First-principles data

r²SCAN+rVV10 predicts that rhombohedral RbLaSe2(0001) on cubic gallium arsenide (111)A, lattice match 3 has a work per unit area to separate the interface into two free surfaces of 0.195 J m-2, a shortest distance across the interface of 3.36 Å and an interfacial dipole shift of -1.15 eV.
r²SCAN+rVV10 predicts that Cm ScAl3N4(010) [wurtzite (11-20)] on I41/amd ZrSiO4(110) has a work per unit area to separate the interface into two free surfaces of 1.37 J m-2, a shortest distance across the interface of 1.79 Å and an interfacial dipole shift of -1.08 eV.
r²SCAN+rVV10 gives monoclinic Ba3As14(010) on tetragonal copper gallium diselenide (110) a work per unit area to separate the interface into two free surfaces of 0.548 J m-2, a shortest distance across the interface of 2.36 Å and an interfacial dipole shift of -0.515 eV.
r²SCAN+rVV10 gives orthorhombic palladium diselenide (001) on cubic boron arsenide (110) a work per unit area to separate the interface into two free surfaces of 0.567 J m-2, a shortest distance across the interface of 2.00 Å and an interfacial dipole shift of -0.249 eV.